Calculated properties

According to PBEsol, dizirconium carbide (P-3m1, No. 164) has a density of states within about 0.4 eV of the Fermi energy of 0.830 states/eV per atom.